First-principles data

Ti6O (titanium oxide) (P-31m), (10-10) surface plane by r2SCAN → work function φ 3.23 eV
Pb-Bi compound Pb5Bi4 (C2/m), (11-1) surface plane by r2SCAN+rVV10 → work function φ 3.86 eV
Nd-Cu-Sn compound NdCu2Sn2 (C2/m), (310) surface plane by r2SCAN+rVV10 → work function φ 4.13 eV
Sr-Zn-Al compound Sr2Zn2Al (Immm), (001) surface plane by r2SCAN → work function φ 2.06 eV
Pt5B2 (C2/c), (312) surface by r2SCAN+rVV10 → work function φ 5.57 eV
NdMg5Ni (Cmcm), (100) surface, no spin by r2SCAN → work function φ 3.44 eV
RuGa2 (Fddd), (131) surface by r2SCAN → work function φ 4.63 eV
Ta2Si (tantalum silicide) (Fddd), (112) surface plane by r2SCAN → work function φ 4.15 eV
Ir-V-Sn compound Ir2VSn (I4/mmm), (111) surface plane by r2SCAN → work function φ 4.44 eV
Co-V-Al compound Co2VAl (Fm-3m), (211) surface plane by r2SCAN → work function φ 4.12 eV
Zr3Te (zirconium telluride) (I-4), (001) surface plane by r2SCAN → work function φ 3.23 eV
Sc2AlSi (scandium aluminum silicide) (Amm2), (110) surface plane by r2SCAN → work function φ 4.13 eV